Task: estimate the LAK on r²SCAN geometries result for an O atom (bonded to 2 Ga and 1 Zn; 2.35 Å from the defect) at interstitial H (charge -1; as a hydroxyl; nearest metals Ga at 2.4 Å, Ga at 2.6 Å, Zn at 2.7 Å, Ga at 2.8 Å and Ga at 2.8 Å) in amorphous Ga-Zn-O with Ga:Zn = 1:1 (remark: such values missed their lab check; a learned potential made the glass; metals trap two of the electrons).
Answer: ¹⁷O C_Q 4.10 MHz

Task: estimate the r²SCAN with semicore states result for an O atom (bonded to 3 In, 1 Ga and 1 Zn at 1.90 to 2.60 Å) in a-InGaZnO (In:Ga:Zn = 2:1:1) (defect-free, quenched sample 8) (remark: such values missed their lab check; a learned potential made the glass; the sign means little, as η is near 1).
Answer: ¹⁷O C_Q 1.58 MHz

Task: estimate the LAK on r²SCAN geometries result for an O atom (bonded to 4 In at 2.18 to 2.30 Å) in a-InGaZnO (In:Ga:Zn = 5:1:3) (defect-free, quenched sample 5) (remark: such values missed their lab check; a learned potential made the glass).
Answer: ¹⁷O C_Q 1.45 MHz

Q: What does LAK on r²SCAN geometries give for an O atom (bonded to 2 In and 2 Zn; 2.88 Å from the defect) at an O vacancy holding one H (charge +1; as H on metal; the missing O was bonded to 3 Zn; nearest metals Zn at 1.7 Å, Zn at 1.8 Å, Zn at 2.7 Å, Zn at 2.9 Å and Zn at 3.2 Å) in amorphous In-Zn oxide (In:Zn = 1:2) (remark: such values missed their lab check; a learned potential made the glass)?
A: The ¹⁷O C_Q is 4.85 MHz.

Task: estimate the HSE06 on r²SCAN geometries result for an O atom (bonded to 2 In, 1 Ga and 1 Zn; 3.57 Å from the defect) at interstitial H (charge +1; as a hydroxyl; nearest metals Ga at 2.4 Å, Zn at 2.5 Å, In at 2.6 Å, In at 3.1 Å and Zn at 3.1 Å) in a-InGaZnO4 (cooling rate 3 K/ps) (remark: such values missed their lab check; a learned potential made the glass).
Answer: ¹⁷O C_Q -3.11 MHz

Q: What does LAK on r²SCAN geometries give for an O atom (bonded to 1 Ga and 3 Zn at 1.87 to 2.28 Å) in amorphous Ga-Zn-O with Ga:Zn = 1:5 (defect-free, quenched sample 6) (remark: such values missed their lab check; a learned potential made the glass)?
A: The ¹⁷O C_Q is 3.09 MHz.

Q: What does HSE06 on r²SCAN geometries give for an O atom (bonded to 3 In and 1 Ga; 3.03 Å from the defect) at an O vacancy holding one H (charge +1; as H on metal; the missing O was bonded to 4 In; nearest metals In at 2.2 Å, In at 2.2 Å, In at 2.4 Å, In at 2.6 Å and In at 3.6 Å) in amorphous In-Ga oxide (In:Ga = 2:1) (remark: such values missed their lab check; a learned potential made the glass)?
A: The ¹⁷O C_Q is 3.03 MHz.

Task: estimate the LAK on r²SCAN geometries result for an O atom (bonded to 3 In and 1 Zn at 1.93 to 2.22 Å) in a-InGaZnO (In:Ga:Zn = 3:1:1) (defect-free, quenched sample 5) (remark: such values missed their lab check; a learned potential made the glass).
Answer: ¹⁷O C_Q -2.00 MHz

Q: What does r2SCAN give for an O atom (bonded to 1 In, 1 Ga and 2 Zn; 2.87 Å from the defect) at interstitial H (charge -1; as H on metal; nearest metals In at 1.9 Å, In at 2.1 Å, Zn at 2.7 Å, Zn at 2.9 Å and In at 3.1 Å) in a-InGaZnO (In:Ga:Zn = 5:1:6) (remark: such values missed their lab check; a learned potential made the glass; usually not the lowest form at this charge)?
A: The ¹⁷O C_Q is -2.11 MHz and the EFG asymmetry parameter η is 0.27.

Task: estimate the HSE06 on r²SCAN geometries result for an O atom (bonded to 2 Ga and 1 Zn; 3.80 Å from the defect) at an O vacancy (charge +2; the missing O was bonded to 2 In, 1 Ga and 1 Zn; nearest metals Ga at 2.0 Å, In at 2.1 Å, Zn at 2.2 Å, In at 2.2 Å and In at 3.4 Å) in a-InGaZnO (In:Ga:Zn = 3:2:1) (remark: such values missed their lab check; a learned potential made the glass).
Answer: ¹⁷O C_Q 5.46 MHz

Task: estimate the HSE06 on r²SCAN geometries result for an O atom (bonded to 3 Ga; 3.57 Å from the defect) at interstitial H (charge -1; as a hydroxyl; nearest metals Ga at 2.3 Å, Zn at 2.4 Å, Ga at 2.5 Å, Ga at 2.5 Å and Zn at 2.7 Å) in amorphous Ga-Zn oxide (Ga:Zn = 2:1) (remark: such values missed their lab check; a learned potential made the glass; metals trap two of the electrons; includes a lasting rearrangement of the glass).
Answer: ¹⁷O C_Q 6.57 MHz

Q: What does HSE06 on r²SCAN geometries give for an O atom (bonded to 3 Ga; 3.95 Å from the defect) (the lower in coupling of 2 such) at interstitial H (charge +1; as a hydroxyl; nearest metals Ga at 2.4 Å, Ga at 2.5 Å, Ga at 2.7 Å, Ga at 3.0 Å and Ga at 3.5 Å) in amorphous Ga2O3 (remark: such values missed their lab check; a learned potential made the glass; includes a lasting rearrangement of the glass; the sign means little, as η is near 1)?
A: The ¹⁷O C_Q is -4.50 MHz.